Computed values

crystal  symmetry  case  method  remark  result
ordered Cd$_{0.2}$Zn$_{0.8}$S$_{0.4}$Se$_{0.6}$  R3m, #160  -1.2% biaxial strain in the (0001) plane  Stillinger-Weber (force field)  -  elastic strain energy 2.616 meV per atom; average in-plane stress (σ$_{xx}$ + σ$_{yy}$)/2 (tensile > 0) -1.553 GPa
ordered WSe$_{0.5}$Te$_{1.5}$  Pm, #6  +2.25% biaxial strain in the (001) plane, other dimensions held  r²SCAN+D3(BJ)  -  near-Fermi-level density of states (DOS, window half-width ≈ 0.2 eV) 0.182 states/eV per atom; elastic strain energy 15.42 meV per atom; average in-plane stress (σ$_{xx}$ + σ$_{yy}$)/2 (tensile > 0) 4.165 GPa
ordered Al$_{0.5}$In$_{0.5}$B$_4$P$_3$Sb$_2$  Pm, #6  +2% uniaxial strain along [010]  PBEsol  doubtful: the gap is so narrow that the bands may be crossed or inverted  calculated minimum direct band gap 0.126 eV
Ca2Rh  Pnma  -  HSE06  -  near-Fermi-level density of states (DOS, window half-width ≈ 0.4 eV) 0.402 states/eV per atom; ΔE relative to Fm-3m -69.29 meV per atom